DFT results

## Ba2LaSbO6 (Fm-3m), in the Ba2DySbO6 lattice
PBEsol results
electron effective mass m*: 0.53 m_0

## tristrontium tungstate (Sr3WO6) (C2/m)
LMBJ results
remark: doubtful
electron effective mass m*: 1.59 m_0

## In2Ga3P4Sb (Cm), +2.4% uniaxial strain along [010], other dimensions held
r2SCAN results
electron effective mass m*: 0.08 m_0

## AgAlSiS4 (C2)
PBEsol results
remark: doubtful: two programs disagree under PBEsol
electron effective mass m*: 0.33 m_0

## In5AlAs2P4 (P1), (010) biaxial strain, ε = -0.5%
r2SCAN results
electron effective mass m*: 0.09 m_0

## K2NaLaF6 (P4/mcc)
r2SCAN results
electron effective mass m*: 0.58 m_0

## K2Sb2SSe3 (P1), external pressure of 6 GPa
PBEsol results
electron effective mass m*: 0.30 m_0

## C20H16 (P-1), external pressure of 4.5 GPa
HSE06+D3 results
remark: doubtful
electron effective mass m*: 2.98 m_0

## SrTaBiO6 (P312)
HSE06 results
electron effective mass m*: 0.51 m_0

## MgSn2I6 (C2/m)
HLE17 results
electron effective mass m*: 0.59 m_0

## Ag2CdSnSTe3 (Cm), Cm order with 50% unlike pairs
r2SCAN results
electron effective mass m*: 0.07 m_0

## C10H2F4O2Te (P-1)
r²SCAN+D3(BJ) results
electron effective mass m*: 1.10 m_0

## Cs3PSeS2 (Cm), Cm ordering, 33% unlike pairs
r2SCAN results
electron effective mass m*: 0.73 m_0

## Ba2Sc2O5 (C2/m), on the lattice of Sr2Sc2O5
r2SCAN results
electron effective mass m*: 0.75 m_0

## CS14 (R-3m)
LDA results
electron effective mass m*: 0.68 m_0

## PbBi2ZrO6 (R3)
PBEsol results
electron effective mass m*: 0.88 m_0

## KHgTlCl6 (P312)
HSE12s results
electron effective mass m*: 0.74 m_0

## Sc3SbSe2Te4 (Pm)
rev-vdW-DF2 results
electron effective mass m*: 0.64 m_0

## hexagonal diamond Si (P63/mmc), +0.75% shear strain between [0001] and [1-100]
PBEsol results
remark: doubtful
electron effective mass m*: 0.27 m_0
expt.: unstrained Si (phase not stated): electron mass 0.19 m_e (light electrons (smaller of two masses))

## Sr2GeO2Te2 (C2/m), external pressure of 6 GPa
PBEsol results
electron effective mass m*: 0.98 m_0

## Na2ZnSiSe4 (I-4), external pressure of 6 GPa
MS2 results
electron effective mass m*: 0.23 m_0

## BaBiCuS3 (Cmcm)
PBEsol results
remark: doubtful
electron effective mass m*: 0.38 m_0

## C6H6N4O2 (P-1), (001) biaxial strain, ε = -1.5%
rVV10 results
remark: doubtful
electron effective mass m*: 2.43 m_0

## C18H8N4O2 (C2/m), uniaxial [100] strain of +2%
HSE06+D3(BJ) results
remark: doubtful
electron effective mass m*: 1.37 m_0